Calculated properties

Within DFT (r2SCAN), B20 NiSi (P213) is found to have a r²SCAN ΔE_ads(O) of -0.45 eV, a r²SCAN ΔE_ads(C) of 3.16 eV and an E_ads(C) − E_ads(O) (r2SCAN) of 3.61 eV.

Within DFT (r2SCAN), tetragonal Pt2Si (remark: +0.19 eV on another face) is found to have a r²SCAN ΔE_ads(O) of 0.62 eV.

Within DFT (r2SCAN), NbMo4Ni4P4 (niobium molybdenum nickel phosphide) (I4/m) (remark: −1.57 eV and −1.28 eV on other faces) is found to have a r²SCAN ΔE_ads(O) of -1.54 eV.

Within DFT (r2SCAN), the (104) surface plane of Ni6O7 (nickel oxide) (P-1) is found to have a r²SCAN ΔE_ads(O) of 3.11 eV.

Within DFT (r2SCAN), the intermetallic Y4Co4Ga (010) surface (C2/m) (slab: large) is found to have a r²SCAN ΔE_ads(O) of -3.418 eV.

the intermetallic TaPt3 (100) surface (P2_1/m) (slab: large) was studied in DFT (r2SCAN), where its r²SCAN ΔE_ads(O) equals -0.58 eV.